Simulation summary

- Co$_2$PtNi$_8$ (100) in C2/m, no. 12, d$_{slab}$ = 12.3 Å: DFT (PBEsol) surface energy 3.02 J m⁻²
- Ca3Al2Ge4 in C2/m, (110) surface, 15.4 Å film: r2SCAN meta-GGA surface energy 0.86 J m⁻²
- YAsO (100) in Imm2, no. 44, d$_{slab}$ = 7.8 Å: HSE06 hybrid DFT (remark: doubtful: it includes the strain energy of another functional's geometry) surface energy 0.79 J m⁻²
- KAuC$_2$ (110) in P4/mmm, no. 123, d$_{slab}$ = 6.0 Å: optB88-vdW (remark: doubtful: it includes the strain energy of another functional's geometry) surface energy 0.26 J m⁻²
- In$_2$Al$_2$BAs$_5$ (11$\bar{2}$0) in R3m, no. 160, d$_{slab}$ = 8.0 Å: r2SCAN meta-GGA surface energy 0.45 J m⁻²
- Mg$_3$HfPd$_4$ (110) in P4/mmm, no. 123, d$_{slab}$ = 11.5 Å: PET-OMat-S (machine-learned potential) surface energy 1.11 J m⁻²
- wolframite-type InVO$_4$ (001) in P2/c, no. 13, d$_{slab}$ = 9.8 Å: MACE-MPA-0 (machine-learned potential) surface energy 0.79 J m⁻²
- LaYPS (11$\bar{2}$0) in R3m, no. 160, d$_{slab}$ = 4.0 Å: MACE-MPA-0 (machine-learned potential) surface energy 0.98 J m⁻²
- ScAu$_2$Si (001) in Cmcm, no. 63, d$_{slab}$ = 13.9 Å: DFT (PBEsol) surface energy 1.64 J m⁻²
- FrAuSe (100) in Cmcm, no. 63, d$_{slab}$ = 10.9 Å: PET-MAD-S 1.6 (machine-learned potential) surface energy 0.20 J m⁻²
- FrLiPo in P4/nmm, (100) surface, 10.3 Å film: HSE06 hybrid DFT surface energy 0.22 J m⁻²
- La$_2$NiGa$_6$ (111) in Fm$\bar{3}$m, no. 225, d$_{slab}$ = 5.1 Å: DFT (PBEsol) surface energy 1.19 J m⁻²
- Pt (0001) in P6$_3$/mmc, no. 194, d$_{slab}$ = 11.5 Å: r2SCAN meta-GGA surface energy 1.50 J m⁻²; vs observed: Pt (Fm-3m): mean surface energy 2.28 J/m² (at the melting point)
- SrAg$_2$Te$_2$ (11$\bar{2}$0) in P$\bar{3}$m1, no. 164, d$_{slab}$ = 6.9 Å: r²SCAN+rVV10 surface energy 0.53 J m⁻²
- Y$_4$RuCu$_3$ (110) in P4/mmm, no. 123, d$_{slab}$ = 12.0 Å: r²SCAN+SOC (remark: doubtful: it includes the strain energy of another functional's geometry) surface energy 1.28 J m⁻²
- Hf$_3$IrAl$_3$Si$_2$ (10$\bar{1}$0) in P$\bar{6}$2m, no. 189, d$_{slab}$ = 5.7 Å: optB88-vdW (remark: doubtful: it includes the strain energy of another functional's geometry) surface energy 1.60 J m⁻²